Rb2Au3 in Immm was studied in r²SCAN, where its intermediate principal plasma energy normalized to the largest equals 0.94, its solar absorptance α_s (flat surface) equals 57 %, its visible light transmittance of a film 10 nm thick equals 42 %, its plasmonic figure of merit −ε′/ε″ at 633 nm equals 0.00, its optical reflectance for 633 nm light equals 36 % and its polarised reflectance contrast ΔR at 633 nm equals 36 points.
Within r²SCAN, Sc3AsTe2 in C2/m is found to have an intermediate principal plasma energy normalized to the largest of 0.97, a solar absorptance α_s (flat surface) of 61 %, a visible light transmittance of a film 200 nm thick of 0.00 %, a plasmonic figure of merit −ε′/ε″ at 555 nm of 0.00, an optical reflectance for 555 nm light of 28 % and a polarised reflectance contrast ΔR at 555 nm of 2 points.
Within r²SCAN, Cu2ZrIn in Fm-3m is found to have an intermediate principal plasma energy normalized to the largest of 1, a solar absorptance α_s (flat surface) of 51 %, a visible light transmittance of a film 10 nm thick of 35 %, a plasmonic figure of merit −ε′/ε″ at 800 nm of 0.00, an optical reflectance for 800 nm light of 48 % and a polarised reflectance contrast ΔR at 800 nm of 0 points.
Within r²SCAN+rVV10, Ta3W2 in I4/mmm is found to have an intermediate principal plasma energy normalized to the largest of 1, a solar absorptance α_s (flat surface) of 36 %, a visible light transmittance of a film 10 nm thick of 22 %, a plasmonic figure of merit −ε′/ε″ at 1064 nm of 1.63, an optical reflectance for 1064 nm light of 84 % and a polarised reflectance contrast ΔR at 1064 nm of 0 points.
Pd13Ge2 in C2/m was studied in r²SCAN, where its intermediate principal plasma energy normalized to the largest equals 0.96, its solar absorptance α_s (flat surface) equals 31 %, its visible light transmittance of a film 10 nm thick equals 23 %, its plasmonic figure of merit −ε′/ε″ at 532 nm equals 0.53, its optical reflectance for 532 nm light equals 63 % and its polarised reflectance contrast ΔR at 532 nm equals 2 points.
Er6Ni2Ga in Immm was studied in r²SCAN, where its intermediate principal plasma energy normalized to the largest equals 0.83, its solar absorptance α_s (flat surface) equals 42 %, its visible light transmittance of a film 10 nm thick equals 26 %, its plasmonic figure of merit −ε′/ε″ at 633 nm equals 0.17, its optical reflectance for 633 nm light equals 57 % and its polarised reflectance contrast ΔR at 633 nm equals 10 points.
Within r²SCAN, Hf5Si3N in P63/mcm is found to have an intermediate principal plasma energy normalized to the largest of 0.67, a solar absorptance α_s (flat surface) of 49 %, a visible light transmittance of a film 10 nm thick of 25 %, a plasmonic figure of merit −ε′/ε″ at 633 nm of 0.00, an optical reflectance for 633 nm light of 47 % and a polarised reflectance contrast ΔR at 633 nm of 4 points.
Within r²SCAN, MoRu3 in P63/mmc is found to have an intermediate principal plasma energy normalized to the largest of 0.71, a solar absorptance α_s (flat surface) of 31 %, a visible light transmittance of a film 200 nm thick of 0.00 %, a plasmonic figure of merit −ε′/ε″ at 555 nm of 0.00, an optical reflectance for 555 nm light of 63 % and a polarised reflectance contrast ΔR at 555 nm of 4 points.
Nb4NiGe in P4/mcc was studied in r²SCAN+rVV10, where its intermediate principal plasma energy normalized to the largest equals 0.65, its solar absorptance α_s (flat surface) equals 40 %, its visible light transmittance of a film 10 nm thick equals 17 %, its plasmonic figure of merit −ε′/ε″ at 633 nm equals 0.00, its optical reflectance for 633 nm light equals 60 % and its polarised reflectance contrast ΔR at 633 nm equals 0 points.
CuNbTe2 in P21/m was studied in r²SCAN, where its intermediate principal plasma energy normalized to the largest equals 0.84, its solar absorptance α_s (flat surface) equals 60 %, its visible light transmittance of a film 200 nm thick equals 0.00 %, its plasmonic figure of merit −ε′/ε″ at 555 nm equals 0.00, its optical reflectance for 555 nm light equals 42 % and its polarised reflectance contrast ΔR at 555 nm equals 8 points.
Ti3ON in C2/m was studied in r²SCAN, where its intermediate principal plasma energy normalized to the largest equals 0.70, its solar absorptance α_s (flat surface) equals 40 %, its visible light transmittance of a film 10 nm thick equals 20 %, its plasmonic figure of merit −ε′/ε″ at 633 nm equals 0.00, its optical reflectance for 633 nm light equals 58 % and its polarised reflectance contrast ΔR at 633 nm equals 6 points.
Within r²SCAN, Pd20Te7 in R-3 is found to have an intermediate principal plasma energy normalized to the largest of 0.82, a solar absorptance α_s (flat surface) of 43 %, a visible light transmittance of a film 10 nm thick of 28 %, a plasmonic figure of merit −ε′/ε″ at 633 nm of 0.16, an optical reflectance for 633 nm light of 55 % and a polarised reflectance contrast ΔR at 633 nm of 8 points.
Within r²SCAN+rVV10, Hf4CO in R-3m is found to have an intermediate principal plasma energy normalized to the largest of 0.92, a solar absorptance α_s (flat surface) of 46 %, a visible light transmittance of a film 10 nm thick of 31 %, a plasmonic figure of merit −ε′/ε″ at 633 nm of 0.05, an optical reflectance for 633 nm light of 49 % and a polarised reflectance contrast ΔR at 633 nm of 11 points.
InTaSe2 in P-6m2 was studied in r²SCAN+rVV10, where its intermediate principal plasma energy normalized to the largest equals 1, its solar absorptance α_s (flat surface) equals 53 %, its visible light transmittance of a film 10 nm thick equals 49 %, its plasmonic figure of merit −ε′/ε″ at 633 nm equals 0.00, its optical reflectance for 633 nm light equals 45 % and its polarised reflectance contrast ΔR at 633 nm equals 15 points.
Within r²SCAN, ZnNi2O3(O2) in C2/m (remark: only rough, in a semimetal) is found to have an intermediate principal plasma energy normalized to the largest of 0.66.
Within r²SCAN, Ca9Mg4Ni in P63/mmc is found to have an intermediate principal plasma energy normalized to the largest of 0.90, a solar absorptance α_s (flat surface) of 24 %, a visible light transmittance of a film 200 nm thick of 0.00 %, a plasmonic figure of merit −ε′/ε″ at 555 nm of 1.88, an optical reflectance for 555 nm light of 75 % and a polarised reflectance contrast ΔR at 555 nm of 4 points.